Crystal & Space group & Case & Theory & Result \\
\hline
Al3Cu2Ni & P4/mmm & - & r2SCAN & average volume per atom 12.5 Å³/atom \\
FeB2 & - & (10-10) surface slab, about 10 Å thick & WC & net spin moment 0.09 μ_B/atom \\